| formula | symmetry | system | method | remark | result |
|---|---|---|---|---|---|
| conversion of surface-bound cyclo[CH(O)CH₂CH₂CHCHCH] to cyclo[CCH(O)CH₂CH₂CHCH] by O adatoms, with OH* as co-product, on Ru(101̄1) | - | - | rev-vdW-DF2 | this method missed its lab check | Ea relative to separately adsorbed reactants 1.25 eV |
| non-crystalline Zn₂SiO₄ | - | reaction Si-O + HF → Si-F + H-O of one molecule with one Si-O bond, at one 1.64 Å bond picked for a low transition state, with the attacked Si bonded to 4 O, and the leaving O to 1 Si and 2 Zn at angles of 108° and 125° to the bond | r2SCAN+rVV10 | not checked against measurements; a learned potential made the glass; other bonds change too; the search is unsure in glasses with a metal; the molecule is no longer intact at the start; includes a lasting rearrangement of the glass | relative energy ΔE of the reactant complex (free gas + empty glass = 0) -1.00 eV |
| one extra Mo atom in porous carbon-doped silicon oxide (SiCOH) with two methyl groups for each three Si | - | charge 0, mean over cells' lowest sites | DD-PBE0 on r2SCAN geometries | not checked against measurements; the glass is a bond-switching model | solution energy relative to a free Mo atom -0.45 eV |
| H interstitial in amorphous In-Ga-Zn-O (In:Ga:Zn = 1:1:4) | - | mean over sites | DFT-HSE06 | a learned potential made the glass; not checked against measurements; only 11 of 24 sites gave a value; in r2SCAN it would probably ionise first at some sites; a larger cell would probably lower r2SCAN's barrier at most sites | easiest single-hop barrier for conversion of metal-bound hydrogen to hydroxyl, charge state -1 1.17 eV |
| gas-phase reaction Ru(C2H5)Cp(CO)2 + Si(NH2)4 → Ru(NH2)Cp(CO)2 + Si(NH2)3(CH2CH3) | - | second reactant: a molecular model of an amino group; surface modeled: silicon nitride | r2SCAN-D4//ωB97X-D3(BJ) | not checked against measurements | 298 K reaction enthalpy 99.2 kJ/mol |
| amorphous In-Ga-Zn oxide (In:Ga:Zn = 5:1:6) | - | Zn atom (bonded to 4 O; 2.84 Å from the defect) at interstitial H (charge -1; as a hydroxyl; nearest metals In at 2.6 Å, In at 2.7 Å, In at 2.7 Å, Zn at 2.8 Å and Ga at 2.9 Å) | HSE06 on r2SCAN geometries | such values missed their lab check; a learned potential made the glass; metals trap two of the electrons, and in HSE06 such forms are almost never as stable as charge +1; includes a lasting rearrangement of the glass; the sign means little, as η is near 1 | ⁶⁷Zn NQCC (C_Q) -18.1 MHz |
| BF₃(NH₃) → BF₂(NH₃) + F (gas phase) | - | - | B2GP-PLYP-D3(BJ)//ωB97X-D3(BJ) | not checked against measurements | bond dissociation energy D_0 7.32 eV |
| amorphous InGaZnO₄ (a-InGaZnO₄) | - | Zn atom (bonded to 4 O; 2.87 Å from the defect) at interstitial H (charge -1; as H on metal; nearest metals Ga at 1.6 Å, Zn at 2.9 Å, Ga at 3.2 Å, In at 3.2 Å and Ga at 3.3 Å) | DFT-r2SCAN | not checked against measurements; a learned potential made the glass; usually not the lowest form at this charge; without the cell's charged background, about 0.2 eV higher per unit of positive charge; with the core hole its sign may differ | initial-state chemical shift of the Zn 1s binding energy from its mean in the defect-free film -0.34 eV; Zn 1s binding energy shift without final-state effects, relative to the same atom in the absence of the defect 0.07 eV |
| gas-phase reaction P(NMe2)3 → PH(NMe2)2 + MeN=CH2 | - | - | PBE0-D3(BJ) | - | modulus of the imaginary harmonic frequency of the transition structure 839 1/cm; dTS(C-H), breaking bond 2.005 Å; dTS(P-N), breaking bond 1.629 Å; RTS(P-H) for bond formation 1.446 Å |
| amorphous Al₂O₃ with 7.2 OH/nm² | - | reaction O-H* + benzaldehyde → O-(benzaldehyde·H)*, 1.11 nm² cell | HSE06-D3(BJ)//r2SCAN+rVV10 | not checked against measurements; one patch of a glass that a learned potential made; other bonds change too; the path is probably at a poor site; the slab has a lower form | reaction energy with the products still adsorbed and the surface annealed, referenced to the separated reactants -1.14 eV |
| an isolated pair of neutral Te and Bi atoms | - | lowest electronic state found, relative to the separate atoms | scalar-relativistic MP2 | not checked against measurements | interaction energy at a separation of 0.9 Å 606.4 eV; interaction energy at a separation of 1 Å 385.9 eV; interaction energy at a separation of 1.1 Å 247.8 eV |
| amorphous HfO₂ with 6.7 OH/nm² | - | reaction O-H* + Hf(NMe2)4 → O-Hf(NMe2)3* + HNMe2 (Hf(NMe2)4 = tetrakis(dimethylamido)hafnium) at a full inhibitor layer of trimethoxy(phenyl)silane (bound by SiPh(OMe)3 + H* → SiC8H11O2* + CH4O; 2.5 per nm²), 1.19 nm² cell, gas at 10 Pa | transition-state theory on ωB97M-V//r2SCAN+rVV10 | not checked against measurements; from a constrained structure, not a true saddle; one patch of a glass that a learned potential made; the final products' energy is unknown; with estimated vibrations | log10(r_net / s⁻¹) per site at 150 °C, competing reactions neglected -46.2; log10(r_net / s⁻¹) per site at 250 °C, competing reactions neglected -38.4; log10(r_net / s⁻¹) per site at 350 °C, competing reactions neglected -33.1 |
| YAl3N4 | Cm | Si on Al's site, an ordered alloy, on the 2a site with 4 N neighbours at a mean 1.96 Å, with the pure elements as reservoirs | DFT-HSE06 | not checked against measurements | midgap formation energy 0.25 eV; favoured charge state with the Fermi energy at the middle of the band gap 1 e; E_f(q = +1, EF = E_VBM) -1.62 eV; E_f(q = -1, EF = E_VBM) 5.60 eV |
| adsorbed BBB on Si-terminated CoSi₂(111) | - | - | r2SCAN+rVV10//rev-vdW-DF2 | the same calculation in rev-vdW-DF2 missed its lab check; a pose that displaces a surface atom is lower | formation energy relative to BH₃(g) and H₂(g) -1.20 eV |
| interstitial O near the interface of amorphous Al2O3 on amorphous InGa3Zn2O8 | - | 2.9 Å into the amorphous Al2O3 from interface 2, bonded to 4 Al at charge +2, bonded to 3 Al at charge -2 | DFT-HSE06 | one site in one model | total spin magnetization in charge state 0 0.00 μ_B; shortest bond length of the O atom, to O, charge state 0 1.419 Å; Q(O) from IAO analysis, charge state 0 -0.43 e |
| Mo3Al | Pm-3n | (111) surface, outer planes as cut: Mo3/Al/Mo3/Al at depths of 0.0/0.7/1.4/2.1 Å | rev-vdW-DF2 | not checked against measurements | E_surf (at mid-range chemical potentials) 3.5 J m-2; E_surf (Al-poor limit) 3.5 J m-2; E_surf (Al-rich limit) 3.6 J m-2 |
| Br-covered Ge(111) | - | reaction H(g) + Br* → HBr(g) (abstraction by a radical) at a surface Ge atom, 1.25 nm² cell | r2SCAN+rVV10 | - | zero-point energy correction to the adsorption energy before reaction 0.02 eV; ZPE correction to the reaction energy, separated reactants → separated products 0.14 eV |
| amorphous 2:2:1 indium-gallium-zinc oxide | - | O atom (bonded to 3 Ga; 2.76 Å from the defect) at interstitial H (charge -1; as a hydroxyl; nearest metals Zn at 2.3 Å, Zn at 2.4 Å, Ga at 2.7 Å, Zn at 2.7 Å and Ga at 2.7 Å) | DFT-r2SCAN | not checked against measurements; a learned potential made the glass; the structure isn't a minimum in HSE06; metals trap two of the electrons, and in HSE06 such forms are almost never as stable as charge +1; without the cell's charged background, about 0.2 eV higher per unit of positive charge; with the core hole its sign may differ | initial-state chemical shift of the O 1s binding energy from its mean in the defect-free film 0.33 eV; O 1s binding energy shift without final-state effects, relative to the same atom in the absence of the defect -0.56 eV |
| β-Si3N4 | P63/m | interstitial H next to interstitial O, net spin 1 μB at charge -2 and 0 μB at charge -3, in a metastable form at charge -2 | DFT-HSE06 | one charge is never the lowest (negative U); the pair isn't bound at some charges; such values missed their lab check | E(q = -2, Req of q = -3) − E(q = -2, Req of q = -2) 1.27 eV; electron–phonon coupling strength (Huang–Rhys factor) in charge state -2, from the geometry of charge state -3 20; effective phonon energy ħΩ in charge state -2, along the -2/-3 configuration coordinate 57 meV; E(q = -3, Req of q = -2) − E(q = -3, Req of q = -3) 1.74 eV; electron–phonon coupling strength (Huang–Rhys factor) in charge state -3, from the geometry of charge state -2 21; effective phonon energy ħΩ in charge state -3, along the -2/-3 configuration coordinate 77 meV |
| a-InGaZnO (In:Ga:Zn = 1:1:2) with one O atom replaced by N | - | at an O site originally bonded to Ga at 1.79 Å, Ga at 1.85 Å, Zn at 1.94 Å | DD-PBE0 | a learned potential made the glass; not checked against measurements, and a related check on crystals missed; a single hole may be bound too weakly; one site in one model | effective correlation energy U -0.39 eV |
| aqueous cleavage of the Si-H bond of Si-H on the dimer of a nine-atom cage cut from Si(100) and capped with H (a cluster model of silicon) by OH⁻ | - | 3 further explicit waters, etchant at 1 mol/L, associative path | B3LYP-D4/C-PCM | this method missed its lab check | rise in G at 25 °C evaluated between the same two points as the ωB97M-V barrier 95.0 kJ/mol |
| rutile TiO2 | - | (111) film at +2% biaxial strain, space group C2 | r2SCAN+rVV10 | not checked against measurements; functionals give different space groups | average bond length at the Ti sites 1.959 Å; minimum bond length around Ti 1.875 Å; effective coordination number of Ti 5.8; Δr_max(Ti) from the ideal site 0.13 Å; Δr_max(O) from the ideal site 0.02 Å |
| aluminum–ligand bond scission Al(N(CH₃)₂)(CH₃)* → Al(CH₃)* + N(CH₃)₂* on Al/Sc-terminated Al₃Sc(111) | - | - | rev-vdW-DF2 | the saddle has no imaginary mode on a rigid slab | dTS(Al-N), breaking bond 3.21 Å; zero-point energy correction to the forward activation energy -0.05 eV |
| the aqueous cleavage of the Si-O bond of Si(OH)3-OH by HF | - | 2 further explicit waters, etchant at 1 mol/L, associative path | DLPNO-CCSD(T)/CBS//B3LYP-D4 plus ωB97M-V/SMD solvation | this method missed its lab check | Gibbs free energy of activation ΔG‡ at 25 °C for the greatest climb from the reactants or any previously reached minimum 75.4 kJ/mol; log10 of the pseudo-first-order Eyring rate constant per bond in s⁻¹ at 25 °C and 1 mol/L etchant -0.4 |
| the aqueous cleavage of the Si-Si bond of Si(SiH3)3-SiH3 (a cluster model of silicon) by HF2⁻ | - | 3 further explicit waters, etchant at 1 mol/L, associative path | LC-ωPBE-D3(BJ)/SMD//B3LYP-D4 | this method missed its lab check | ΔG(separated reactants → reactant complex) at 25 °C 31.6 kJ/mol; G_rel of the 1st TS (Si–F formation with 2-fold H transfer, 25 °C, separated reactants as reference) 84.2 kJ/mol; ΔG(separated reactants → intermediate adduct) at 25 °C 82.1 kJ/mol; G_TS2 − ΣG(isolated reactants) at 25 °C (cleavage of the Si–Si bond and transfer of H) 151.5 kJ/mol; relative Gibbs energy of the post-reaction complex (25 °C, separated reactants as zero) -9.3 kJ/mol |
| gaseous RhI | - | name: rhodium monoiodide | r2SCAN-D4//ωB97X-D3(BJ) | not checked against measurements | adiabatic electron affinity (AEA) 1.67 eV |
| *AlFI₃ → *AlI₃ + *F on the Al/Rh-terminated RhAl(110) facet | - | - | harmonic transition-state theory on r2SCAN+rVV10//rev-vdW-DF2 | the same calculation in rev-vdW-DF2 missed its lab check on barriers; only an estimate, as no saddle converged; further bonds break past the saddle | log₁₀(k_−1/s⁻¹), reverse step, per site with θ = 1 for each reacting adsorbate, T = 300 °C 11.2 |
| amorphous 3:2:1 indium-gallium-zinc oxide | - | O atom (bonded to 1 In, 2 Ga and 1 Zn; 3.70 Å from the defect) at an O vacancy holding one H (charge -1; as H on metal; the missing O was bonded to 2 In and 1 Zn; nearest metals In at 2.0 Å, Zn at 2.3 Å, In at 2.5 Å, Ga at 2.8 Å and Ga at 3.4 Å) | LAK on r2SCAN geometries | such values missed their lab check; a learned potential made the glass; it may ionize in a larger cell; metals trap two of the electrons, and in HSE06 such forms are almost never as stable as charge +1 | C_Q (e²qQ/h) of ¹⁷O 3.14 MHz |
| gaseous Ta(tBu)F3 | - | name: (tert-butyl)trifluorotantalum | ωB97M-V//ωB97X-D3(BJ) | not checked against measurements | adiabatic electron affinity (AEA) 1.16 eV |
| polar Pca2₁ phase of Hf₀.₅Zr₀.₅O₂ with 12.5 cat.% Sm and compensating vacancies on 3.12% of O sites | - | stress-free, one quasi-random Hf14Zr14Sm4O62 cell, single domain, axis 1 the long one and 3 along the polarization as counted from fluorite | DFT-PBEsol | not checked against measurements; the polar phase is strongly distorted | elastic modulus C44 65 GPa; elastic modulus C55 61 GPa; elastic modulus C66 77 GPa |
| amorphous Si₅₂N₅₆H₁₆ (a model of Si-rich SiN:H at 13 at.% H concentration) | - | reaction Si-H + H2O → Si-OH + H2 of one molecule with one Si-H bond, at one 1.48 Å bond picked as typical, with the attacked Si bonded to 1 H and 3 N, and the leaving H to 1 Si | transition-state theory on r2SCAN+rVV10 | not checked against measurements; the glass is a bond-switching model; may be several orders of magnitude too high; no tunnelling or back reaction | intrinsic rate constant at 25 °C with the molecule in place at the bond (log10 of the value in s⁻¹) -17.6; common logarithm of the rate per bond in s⁻¹ at sorption equilibrium with 1 bar of gas at 25 °C -17.6 |
| near-interface regular Hf–O bond, a-HfO₂ on a-InGaZn₄O₇ | - | 1.7 Å into the amorphous HfO2 from interface 2, total charge 0, reaction: among the atoms of Hf-O + HF, a step that breaks In-F, Zn-F, Hf-O, Hf-O and O-H and forms Zn-O, O-H, Hf-F and Hf-F | DFT-HSE06 | one path at one site in one model; not checked against measurements | EIS − E(site⁰) − E(HF, gas) -0.29 eV; EFS relative to neutral site + HF(g) 0.73 eV |